r2SCAN run on ordered ScTe0.25Se0.75 (Pmmm), neutral vacant Sc site (site 1 of 3), 32-atom cell finished: mean outward displacement of first-shell atoms from the defect site = -0.016 angstrom, maximum host-atom displacement = 0.127 angstrom
GW (G0W0 from PBEsol) run on bismuth oxyselenide (C2/c) finished: computed lowest direct bandgap = 1.905 eV
PBEsol run on ordered MgSe0.25Te0.75 (Amm2) finished: ΔE_f = -0.90 eV/atom
r2SCAN run on Sc6CuTe2 (P-62m), S-for-Te substitution, 1 in 6 finished: substitution energy E_sub = -0.44 eV
PBEsol run on Ba2Pt6SiAs (R-3m), (11-20) surface, 13.4 Å film finished: computed band gap = 0.00 eV
r2SCAN run on Mg4AuZn3(10-10) (R-3m), 4.0 Å film finished: E_vac − E_F = 3.59 eV
MACE-MPA-0 (machine-learned potential) run on PdCuSn2 (P-3m1), (11-20) surface, 4.1 Å film finished: specific surface energy = 0.78 J/m²
r2SCAN+D3(BJ) run on zinc indium sulfide (R3m), atomically thin sheet, 2 layers (remark: doubtful) finished: E_vac − E_F = 3.53 eV
r2SCAN run on wurtzite-stannite Cu2HgSiS4, Tl-for-Hg substitution, 1 in 4 finished: unit cell dimension a = 7.731 angstrom, length of lattice vector b = 6.426 angstrom, unit cell dimension c = 6.285 angstrom, average distance from the impurity site to the 4 nearest atoms = 2.783 angstrom, ΔV/V (per-atom volumes) = 1.554 %
r2SCAN+SOC run on Hf2TiAl3 (P63/mmc), (10-10) surface, 4.6 Å film finished: average DOS within approximately ±0.2 eV of the Fermi level = 1.105 states/eV per atom
r2SCAN+D3(BJ)-ATM+SOC run on ZnPo (F-43m), (110) surface, 11.1 Å film finished: CBM depth below vacuum = 3.75 eV
HSE06 run on Pt2Cu, (0001) film, about 13 Å thick, with Pd for the outermost Pt finished: average DOS within approximately ±0.2 eV of the Fermi level = 0.604 states/eV per atom
r2SCAN+D3(BJ) run on ZrTiSe2Te2 (P3m1), neutral vacant Zr site, 24-atom cell finished: average DOS within approximately ±0.4 eV of the Fermi level = 0.310 states/eV per atom
r2SCAN run on Cu6SnO8 (Fm-3m), neutral vacant O site, 30-atom cell finished: average DOS within approximately ±0.4 eV of the Fermi level = 0.435 states/eV per atom
r2SCAN+SOC run on Pd3CuIn2(110) (P4/mmm), 4.6 Å film (remark: doubtful) finished: E_vac − E_F = 4.54 eV
r2SCAN+rVV10 run on La2Ti2SiO9 (C2/m), Mn substituting for Ti (site 1 of 2), 1 in 4 finished: computed max. energy gap near E_F = 2.550 eV, computed highest occupied to lowest unoccupied eigenvalue gap = 2.550 eV